Simulation summary

Within PBE0-D3(BJ)//ωB97X-D3(BJ), Br atom loss from gaseous SbFBr₂ to form SbFBr (remark: not checked against measurements) is found to have a bond dissociation energy at 0 K of 2.91 eV.
Within r²SCAN-D4//ωB97X-D3(BJ), the gas-phase dissociation TiCl(NMe2) → Ti(NMe2) + Cl (remark: not checked against measurements; a ground state's spin is unsure) is found to have a bond dissociation energy at 0 K of 5.18 eV.
Within PBE0-D3(BJ)//ωB97X-D3(BJ), the gas-phase dissociation Ag(N2) → Ag + N2 (remark: not checked against measurements) is found to have a bond dissociation energy at 0 K of 0.02 eV.
the gas-phase dissociation InCl2(dmae) → InCl2 + dmae (dmae: 2-dimethylaminoethoxo) was studied in ωB97M-V//ωB97X-D3(BJ) (remark: not checked against measurements), where its bond dissociation energy at 0 K equals 4.02 eV.
the gas-phase dissociation GeH2(SMe2) → GeH2 + Me2S was studied in B2GP-PLYP-D3(BJ)//ωB97X-D3(BJ) (remark: not checked against measurements), where its bond dissociation energy at 0 K equals 1.03 eV.
O atom loss from gaseous IrO₂I to form IrOI was studied in PBE0-D3(BJ)//ωB97X-D3(BJ) (remark: not checked against measurements; includes a large, rough spin-orbit shift; a ground state's spin is unsure), where its bond dissociation energy at 0 K equals 5.09 eV.
Within CCSD(T)//ωB97X-D3(BJ), the gas-phase dissociation BOF2 → BOF + F (remark: not checked against measurements) is found to have a bond dissociation energy at 0 K of 3.09 eV.
the gas-phase dissociation Si(OH)3(OMe) → Si(OH)3 + OCH3 was studied in B2GP-PLYP-D3(BJ)//ωB97X-D3(BJ) (remark: not checked against measurements), where its bond dissociation energy at 0 K equals 5.30 eV.
the gas-phase dissociation Ru(EtCp)Et(CO) → RuEt(CO) + EtCp was studied in ωB97M-V//ωB97X-D3(BJ) (remark: not checked against measurements), where its bond dissociation energy at 0 K equals 4.11 eV.
Within B2GP-PLYP-D3(BJ)//ωB97X-D3(BJ), the gas-phase dissociation GeClBr3 → GeBr3 + Cl (remark: not checked against measurements) is found to have a bond dissociation energy at 0 K of 3.62 eV.
Within r²SCAN-D4//ωB97X-D3(BJ), the gas-phase dissociation InMe(OH2) → In(OH2) + CH3 (remark: not checked against measurements) is found to have a bond dissociation energy at 0 K of 2.12 eV.
the reaction RuBr(CO)₃(g) → RuBr(CO)₂(g) + CO(g) was studied in B2GP-PLYP-D3(BJ)//ωB97X-D3(BJ) (remark: not checked against measurements), where its bond dissociation energy at 0 K equals 1.30 eV.
Within r²SCAN-D4//ωB97X-D3(BJ), the gas-phase dissociation AcOEt → CH3CHOC(O)CH3 + H (parent molecule: ethyl acetate) (remark: not checked against measurements) is found to have a bond dissociation energy at 0 K of 3.86 eV.
the reaction SbBr₂(NH₂)(g) → SbBr₂(g) + NH₂(g) was studied in B2GP-PLYP-D3(BJ)//ωB97X-D3(BJ) (remark: not checked against measurements), where its bond dissociation energy at 0 K equals 2.75 eV.
Within PBE0-D3(BJ)//ωB97X-D3(BJ), the gas-phase dissociation CH3CHF → C2H3F + H (parent molecule: 1-fluoroethyl radical) (remark: not checked against measurements) is found to have a bond dissociation energy at 0 K of 1.65 eV.
the gas-phase dissociation InMe3(PH3) → InMe3 + PH3 was studied in CCSD(T)//ωB97X-D3(BJ) (remark: not checked against measurements), where its bond dissociation energy at 0 K equals 0.30 eV.
Within PBE0-D3(BJ)//ωB97X-D3(BJ), Cl atom loss from gaseous HfF₂Cl to form HfF₂ (remark: not checked against measurements; the spin-orbit correction may lower a closed shell slightly too much) is found to have a bond dissociation energy at 0 K of 5.24 eV.
the gas-phase dissociation iPrCp → C5H4 (SMILES [C]1C=CC=C1) + iPr (parent molecule: isopropylcyclopentadienyl radical) was studied in r²SCAN-D4//ωB97X-D3(BJ) (remark: not checked against measurements), where its bond dissociation energy at 0 K equals 3.99 eV.
Within B2GP-PLYP-D3(BJ)//ωB97X-D3(BJ), the reaction SiCl₃(OCH₂CF₃)(g) → SiCl₃(g) + OCH₂CF₃(g) (remark: not checked against measurements) is found to have a bond dissociation energy at 0 K of 5.02 eV.
Cl atom loss from gaseous TiCl₂(OH)₂ to form TiCl(OH)₂ was studied in PBE0-D3(BJ)//ωB97X-D3(BJ) (remark: not checked against measurements), where its bond dissociation energy at 0 K equals 4.01 eV.
Within ωB97M-V//ωB97X-D3(BJ), CaCl → Ca + Cl (gas phase) (remark: not checked against measurements) is found to have a bond dissociation energy at 0 K of 4.06 eV.
Within B2GP-PLYP-D3(BJ)//ωB97X-D3(BJ), the gas-phase dissociation TaF2Cl2 → TaF2Cl + Cl (remark: not checked against measurements) is found to have a bond dissociation energy at 0 K of 4.23 eV.
Within CCSD(T)//ωB97X-D3(BJ), F atom loss from gaseous GaFCl₂ to form GaCl₂ (remark: not checked against measurements) is found to have a bond dissociation energy at 0 K of 5.28 eV.
Within PBE0-D3(BJ)//ωB97X-D3(BJ), F atom loss from gaseous CFCl₂Br to form CCl₂Br (remark: not checked against measurements) is found to have a bond dissociation energy at 0 K of 4.30 eV.